alpha-SrSiO3: calculated and measured properties

Density
- calculated, r2SCANh: 3.67 g/cm³
- calculated, r²SCAN: 3.65 g/cm³
- calculated, PBE0: 3.64 g/cm³
- calculated, HSE: 3.63 g/cm³
- calculated, HSEsol: 3.74 g/cm³
- calculated, r2SCAN0: 3.69 g/cm³
- calculated, r2SCAN+rVV10: 3.69 g/cm³
- experiment: 3.65 g/cm³ (monoclinic)

Formation energy
- calculated, r2SCAN+D4: -3.302 eV/atom
- calculated, r²SCAN: -3.271 eV/atom
- calculated, r2SCAN0: -3.32 eV/atom
- calculated, revTPSS: -3.069 eV/atom
- calculated, LAK: -3.264 eV/atom
- calculated, GGA-PBE: -3.012 eV/atom
- calculated, vdW-DF2: -3.258 eV/atom
- calculated, DFT-LDA: -3.355 eV/atom
- calculated, optB88-vdW: -3.241 eV/atom
- calculated, optB86b-vdW: -3.167 eV/atom
- calculated, PBE0: -3.146 eV/atom
- calculated, rVV10: -3.155 eV/atom
- calculated, HSE: -3.132 eV/atom
- calculated, GGA-PBEsol: -3.088 eV/atom
- experiment: -390.09 kcal/mol, or -3.3832 eV/atom (formation enthalpy, 298 K)